{"compound": "a-SiO2/predominantly crystalline HfO2 with an oxide dipole layer of Mo", "method": "r²SCAN", "remark": "a learned potential made the glass", "ΔE per cation vs. crystalline oxide [eV]": -0.066}